Calculated properties

At the optB88-vdW level, InB3NP3 [Pm] shows a density of states within about 0.2 eV of the Fermi level of 0.204 states/eV per atom. According to SOGGA, orthorhombic ordered Mg0.5Cd0.5Se [No. 38] has a theoretical band gap of 1.42 eV. At the WC level, LiSiNO [Pmmn] (remark: doubtful: it includes the strain energy of another functional's geometry) shows a formation energy of -1.70 eV per atom. At the DFT (PBEsol) level, monoclinic Li5Pt [No. 12] shows a density of states within about 0.2 eV of the Fermi level of 0.393 states/eV per atom. At the HSE06+D3(BJ) level, C10H12N2O8S2 [P-1] (at 1 GPa) shows a theoretical band gap of 5.09 eV. According to MS0, cubic Fe2InU [No. 225] (remark: doubtful) has a net magnetic moment of 0.19 μB per atom. At the DFT (PBEsol) level, orthorhombic AlMnSi [No. 62] shows a theoretical band gap of 0.40 eV. At the DFT (PBEsol) level, cubic Ir2Ta [No. 227] shows a bulk modulus of 325 GPa.